DFT results

Within PBEsol ΔSCF on r2SCAN+rVV10 geometries, a surface Cu atom (bonded to 8 Cu, and to 2 Si of the adsorbate; 0.1 Å above the adsorbate-free surface's top heavy atom) beside reacted Si2H6 (split into 2 × SiH3 (on Cu)) on clean Cu(100) surface (adsorbed at an areal density of 0.99/nm²) (remark: its lab check passed, but had no case like this; other products may be lower) is found to have a core-level Cu 2p3/2 binding energy (from the Fermi level, calibrated to one measured line) of 933.20 eV and a core-level Cu 2p3/2 binding-energy shift (relative to the substrate's own line) of 0.39 eV.